First-principles data

formula  space group  system  method  remark  ΔE_f [eV]
Ti₄SiN₂  Cmcm, #63  neutral titanium antisite on the silicon site (Ti_Si), relative to the pure elements, supercell of 42 atoms  hybrid DFT (HSE06)  doubtful: it includes the strain energy of another functional's geometry  3.3
Ag₂Cu₃Al₈  Cmmm, #65  neutral silver antisite on the copper site (Ag_Cu) (14-fold site), relative to the pure elements, supercell of 26 atoms  DFT (LDA)  doubtful: it includes the strain energy of another functional's geometry  0.5
Ti₂AlSn  P4/mmm, #123  neutral aluminum vacancy (V_Al), relative to the pure elements, supercell of 32 atoms  hybrid DFT (HSE06)  doubtful: it includes the strain energy of another functional's geometry  1.9
Cd₂Zn₂SSe₃  Amm2, #38  neutral zinc vacancy (V_Zn) (next to 4 Se), relative to the pure elements, supercell of 32 atoms  r²SCAN+rVV10  doubtful: it includes the strain energy of another functional's geometry  3.8
ZrFeRhGa  F-43m  neutral Zr-on-Ga antisite, 32-atom cell, from the pure elements  WC  doubtful: it includes the strain energy of another functional's geometry  0.9
CdZn₂STe₂  P3m1, #156  neutral cadmium vacancy (V_Cd), relative to the pure elements, supercell of 24 atoms  DFT (r2SCAN)  -  3.3
In₃GaSb₄  C2, #5  neutral antimony vacancy (V_Sb) (site 2 of 2), relative to the pure elements, supercell of 24 atoms  r²SCAN+SOC  doubtful: it includes the strain energy of another functional's geometry  0.6
Sc₆Te₂Se  C2/m, #12  neutral scandium vacancy (V_Sc) (next to 2 Se), relative to the pure elements, supercell of 27 atoms  DFT (r2SCAN)  -  0.7
Ni₆Sb  P4/mmm, #123  neutral nickel antisite on the antimony site (Ni_Sb), 28-atom host supercell, Sb-rich regime  DFT (r2SCAN)  -  1.6
Ca₃UO₆  R3̄, #148  neutral hydrogen interstitial defect (Hᵢ), relative to the pure elements, supercell of 40 atoms  hybrid DFT (HSE06)  doubtful: it includes the strain energy of another functional's geometry  0.2
Cu₅Ge  R32, #155  neutral nitrogen interstitial defect (Nᵢ), 24-atom host supercell, Cu-rich regime  PET-OMAD-S (machine-learned potential)  -  1.9
Ti₆Ga₂N  P4/mmm, #123  neutral gallium antisite on the titanium site (Ga_Ti) (14-fold site), relative to the pure elements, supercell of 36 atoms  r²SCAN+SOC  -  2.5
In₅Al₃As₈  Cm, #8  neutral arsenic vacancy (V_As) (site 7 of 8), relative to the pure elements, supercell of 32 atoms  PET-OMat-S (machine-learned potential)  -  2.4
ScNi₄Zn  F4̄3m, #216  neutral zinc antisite on the nickel site (Zn_Ni), relative to the pure elements, supercell of 24 atoms  DFT (r2SCAN)  -  0.1
BaTiNiP₂  I4̄m2, #119  neutral nickel antisite on the titanium site (Ni_Ti), relative to the pure elements, supercell of 25 atoms  OFR2  doubtful: it includes the strain energy of another functional's geometry  1.9
TiPt4Pd3Si8  Pm  neutral Si vacancy (site 2 of 8), 32-atom cell, from the pure elements  optPBE-vdW  doubtful: it includes the strain energy of another functional's geometry  0.6